Computed values

Compound, Functional, Remark, Hole barrier [eV]
Ag deposited on a-SiO2, r2SCAN with HSE06 band edges, a learned potential made the glass; doubtful, 5.25